DFT results

H2 adsorbed on OH-terminated a-Al$_2$O$_3$ (7.2 groups/nm²) following O–H* + Mo[N(CH3)2]4(g) → O–Mo[N(CH3)2]3* + HN(CH3)2(g) (1.11 nm² cell) was studied in HSE06-D3(BJ)//r²SCAN+rVV10 (remark: not checked against measurements; a structure isn't fully relaxed; its electronic state is in doubt; one patch of a glass that a learned potential made; the precursor's own reaction is doubtful; the slab has a lower form), where its E$_{ads}$ of the molecule (negative = bound) equals -0.10 eV.
One Kr atom in Si$_{30}$C$_{10}$O$_{55}$H$_{30}$ model of organosilicate glass (SiCOH) with a methyl-to-silicon ratio of 1:3 (at one cell's lowest site, centred 2.62 Å from the nearest atom of the undisturbed glass, closest contact Kr to H 2.92 Å) was studied in rev-vdW-DF2 on r²SCAN+rVV10 geometries (remark: not checked against measurements; the glass is a bond-switching model), where its dissolution energy (referenced to the free gas, negative if favorable) equals -0.20 eV.
Within LAK on r²SCAN geometries, an O atom (bonded to 4 In; 3.05 Å from the defect) at an O vacancy (charge 0; the missing O was bonded to 3 In and 1 Zn; nearest metals In at 1.7 Å, In at 2.1 Å, Zn at 2.3 Å, In at 2.4 Å and Zn at 3.3 Å) in amorphous In-Ga-Zn oxide (In:Ga:Zn = 4:1:1) (remark: such values missed their lab check; a learned potential made the glass; it may ionize in a larger cell) is found to have a ¹⁷O NMR quadrupolar coupling parameter C_Q of 2.25 MHz.
Within hybrid DFT (HSE06), the P21/c monoclinic phase of Hf$_{0.5}$Zr$_{0.5}$O$_2$ with Sc dopants on 3.12% of cation sites and P co-dopants on 3.12% (stress-free, one quasi-random Hf15Zr15ScPO64 cell) is found to have a mean static k value at fixed strain of 18.5, a lowest principal clamped static permittivity ε^S of 15.9, an ε$_2$^S (static, ε$_1$^S ≤ ε$_2$^S ≤ ε$_3$^S, principal values) of 19.0 and a maximum principal value of the clamped static dielectric tensor (constant strain) of 20.5.
Within DFT (r2SCAN), sulfur replacing aluminum at a Σ5 (210)[001] symmetrical tilt boundary in CsCl-structured NiAl (1.36 solute atoms per nm²) is found to have a closest S-Ni approach of 2.22 Å, a Bader charge of the S solute of -0.80 e and an increase in normal expansion over the pure, solute-free grain boundary of -0.01 Å.
Within transition-state theory on r²SCAN+rVV10, bis(ethylcyclopentadienyl)ruthenium adsorbed on a full inhibitor layer of butanoic acid (bound by nPrCOOH + NH2* → C4H7O2* + NH3; 4.3 per nm²), less one molecule per cell, on a-Si$_3$N$_4$ with 4.3 NH$_2$/nm² and 4.3 NH/nm² (1.16 nm² cell) (remark: not checked against measurements; one patch of a glass that a learned potential made; the slab has a lower form; with estimated vibrations) is found to have an activation energy of non-dissociative desorption at 250 °C (Arrhenius) of 0.67 eV, a log10 of the attempt frequency for molecular desorption in s⁻¹ at 250 °C of 18.2, a log10 of the molecular desorption rate constant in s⁻¹ at 150 °C of 10.2, a log10 of the molecular desorption rate constant in s⁻¹ at 250 °C of 11.8 and a log10 of the molecular desorption rate constant in s⁻¹ at 350 °C of 12.8.
The etch step (*Si)3Si(CH3) + HF(g) → (*Si)2SiF(CH3) + *SiH (HF breaking the Si-Si back bond) on Si(111), with one CH3 on each top Si atom (1.15 nm² cell) was studied in r²SCAN+rVV10 (remark: this method missed its lab check on barriers; a lower path may exist), where its ΔE‡ relative to the adsorbed reactants equals 2.31 eV, its barrier height relative to the separated reactants equals 2.15 eV and its E$_a$,rev equals 2.07 eV.
polar orthorhombic (Pca21) ZrO2 with Er on 18.8% of the cation sites and compensating vacancies on 4.69% of the O sites (stress-free, one quasi-random Zr26Er6O61 cell) was studied in HSE06 on r²SCAN+rVV10 geometries (remark: not checked against measurements; the polar phase is strongly distorted; a more distorted form of the stress-free polar phase is lower; 4f levels left out), where its calculated E$_{gap}$ (counting any defect levels) equals 5.0 eV.
monoclinic YCBr (C2/m) (r2SCAN structure, axes b < a < c) was studied in r²SCAN + spin-orbit coupling + Boltzmann transport with a constant relaxation time (remark: the same calculation in r2SCAN missed its lab check on Hall coefficients for a constant mean free path; without dispersion, so weakly bound layers or chains may lie too far apart; so anisotropic that a polycrystal's value can lie far from the mean; numerically unsure, as it hardly conducts in one direction), where its direction-averaged initial slope dρ_H/dB of the ordinary Hall resistivity at 295 K (negative if electron-like) equals -1.87 ×10⁻¹⁰ m³/C.
The etch step *MoOF2 + *F → MoOF3(g) (the Mo is an adatom, and takes F from the terrace) on Mo(110) with 8.0 F per nm² on its terrace (1.12 nm² cell) was studied in RPBE//r²SCAN+rVV10 (remark: not checked against measurements; a structure isn't fully relaxed; the open-shell product is less sure), where its E$_{des}$ of the gaseous product equals 1.55 eV and its product desorption energy from the most stable adsorption geometry found equals 1.84 eV.
Within scalar-relativistic r²SCAN, an isolated pair of neutral He and Ru atoms (lowest electronic state found, the interaction energy over the bare nuclei's repulsion) (remark: not checked against measurements) is found to have a φ(r = 0.7 Å) of 0.0374, a φ(r = 0.8 Å) of 0.0259, a φ(r = 0.9 Å) of 0.0179, a φ(r = 1 Å) of 0.0122, a φ(r = 1.1 Å) of 0.00822 and a φ(r = 1.2 Å) of 0.00551.
hexagonal In$_2$Sr (P6$_3$/mmc) (r2SCAN structure) was studied in r²SCAN + spin-orbit coupling, where its ρ₀λ product along a (constant mean free path approximation) equals 90.0 ×10⁻¹⁶ Ω m², its ρ₀λ product along c (constant mean free path approximation) equals 213 ×10⁻¹⁶ Ω m² and its resistivity × mean free path (constant MFP, based on direction-averaged conductivity) equals 111 ×10⁻¹⁶ Ω m².
Within DFT (r2SCAN), an O atom (bonded to 2 Ga and 1 Zn; to 1 In, 2 Ga and 1 Zn without the defect; 3.00 Å from the defect) at interstitial H (charge +1; as a hydroxyl; nearest metals Ga at 2.5 Å, In at 2.6 Å, In at 2.7 Å, In at 2.9 Å and Ga at 2.9 Å) in amorphous InGaZnO4 (remark: not checked against measurements; a learned potential made the glass; includes a lasting rearrangement of the glass; without the cell's charged background, about 0.2 eV higher per unit of positive charge; with the core hole its sign may differ) is found to have an initial-state contribution to the O 1s binding energy shift from the average over O atoms in the defect-free film of 0.14 eV and an initial-state O 1s core-level binding energy shift relative to the same atom in the defect-free structure of 0.21 eV.
Within hybrid DFT (HSE06), the point defect $\mathrm{Y_{Ge}}$ in zincblende GeSi (remark: not converged with the cell's size; a charge may not be stable; not checked against measurements) is found to have an emission bandwidth at 300 K for electron capture by a center of charge 0 of 0.28 eV.
Within HSE06 on r²SCAN geometries, SnO2 (P42/mnm) with Mo on 4.17% of the Sn sites (1.1×10²¹ cm⁻³) (periodic array of neutral dopants, at the undoped r2SCAN lattice, no spin-orbit coupling) (remark: not checked against measurements) is found to have a doped-to-undoped conduction band velocity ratio at the filling level for one electron per dopant, corrected for supercell band folding of 0.95, a conduction-band unfolding weight at the nominal Fermi energy for one electron per impurity of 96 %, a site-projected CB weight on Mo (at the filling level for 1 electron/dopant) of 0.6 % and a replaced-atom character of the undoped conduction band at the energy corresponding to a filling of one electron per dopant of 2.3 %.
the CH$_2$NCCH adsorbate on the Ni/Si-terminated NiSi(111) facet was studied in r²SCAN+rVV10//rev-vdW-DF2 (remark: the same calculation in rev-vdW-DF2 missed its lab check), where its adsorption energy (negative values indicate binding) equals -4.25 eV and its formation energy referenced to gas-phase CH$_4$, NH$_3$ and H$_2$ equals 3.78 eV.
Within rev-vdW-DF2, AlH$_3$* on Cu(111) (remark: this method missed its lab check on binding energies; some starts fell apart, so it may be short-lived) is found to have a harmonic Gibbs free energy of adsorption at 10 Pa and 200 °C of -0.59 eV, a harmonic Gibbs free energy of adsorption at 10 Pa and 300 °C of -0.36 eV and a harmonic Gibbs free energy of adsorption at 10 Pa and 400 °C of -0.12 eV.
Within scalar-relativistic r²SCAN, an isolated pair of neutral Pd and Pb atoms (lowest electronic state found) is found to have a gap from the lowest to the next electron configuration found with the atoms 2.4 Å apart of 0.43 eV.
Within hybrid DFT (HSE06), interstitial N in cubic Y2O3 (Ia-3) (remark: a lower state may be missing; the guest may have taken a host atom's site; a further charge may be stable; this method missed its lab check) is found to have a minimum stable charge q$_{min}$ of -3 e.
Within rev-vdW-DF2, the reaction Ti(N(CH3)2)3(Cp)* → Ti(N(CH3)2)3* + (Cp)* on Al-terminated γ-TiAl(110) (remark: this method puts whole depositions too far uphill) is found to have a reaction energy at infinite separation of the adsorbed species of -0.98 eV.
near-interface V_O, monoclinic ZrO$_2$(001) on amorphous SiO$_2$ (0.6 Å into the amorphous SiO2 from interface 1, at a site bonded to 1 Si + 1 Zr) was studied in hybrid DFT (HSE06) (remark: one site in one model; a metastable level; this method missed its lab check), where its height of the +2/+1 charge-state transition level above the valence band maximum of monoclinic ZrO$_2$ equals 4.48 eV, its (+2/+1) charge-state transition energy measured downward from the bottom of the monoclinic ZrO$_2$ conduction band equals 0.73 eV, its thermodynamic transition level ε(+2/+1) relative to the valence band maximum of amorphous SiO$_2$ equals 5.02 eV, its trap depth below the conduction band of amorphous SiO$_2$, +2/+1 transition equals 2.45 eV, its height of the +1/0 charge-state transition level above the valence band maximum of monoclinic ZrO$_2$ equals 3.97 eV and its (+1/0) charge-state transition energy measured downward from the bottom of the monoclinic ZrO$_2$ conduction band equals 1.24 eV.
Within optB88-vdW//rev-vdW-DF2, single-atom Zn adsorbate on the Ni(111) facet (remark: the same calculation in rev-vdW-DF2 missed its lab check) is found to have an adsorption energy (negative values indicate binding) of -1.49 eV and a formation energy referenced to solid Zn of -0.43 eV.
the gas-phase reaction TiCp2Me2 + H2 → TiCpHMe2 + CpH was studied in CCSD(T)//PBE0-D3(BJ) (remark: not checked against measurements), where its enthalpy of activation at 298 K (one step, relative to separated reactants) equals 225.6 kJ mol⁻¹.
Within r²SCAN+rVV10, polar orthorhombic ZrO$_2$ (space group 29) with cation-site Pb at 6.25% and compensating O vacancies on 3.12% of the O sublattice (stress-free, one quasi-random Zr30Pb2O62 cell, single domain, axis 1 the long one and 3 along the polarization as counted from fluorite) (remark: not checked against measurements) is found to have an elastic modulus C11 of 335 GPa, an elastic modulus C22 of 327 GPa, an elastic modulus C33 of 328 GPa, an elastic modulus C23 of 109 GPa, an elastic modulus C13 of 95 GPa and an elastic modulus C12 of 121 GPa.